Calculated properties

Crystal	Space group	Functional	Volume per atom [Å3/atom]
L11 NiCu	-	CHGNet 0.3.0 (machine-learned potential)	11.2
Hf2TiC2O	I4/mmm	DFT (PBEsol)	11.4
trigonal ordered Mg0.5Zn0.5S0.75Se0.25	P3m1, no. 156	SevenNet-l3i5 (machine-learned potential)	22.6
NaCl-type SrTe	-	DFT (PBEsol)	36.1
monoclinic In3Ga3Sb2As4	Cm, no. 8	DFT (r2SCAN)	27.7
antiperovskite Sc3InC	Pm-3m	DFT (PBEsol)	18.4
orthorhombic YSc2AlN4	Pmm2, no. 25	DFT (PBEsol)	11.4
Al2AsP	P-4m2	MS2	21.7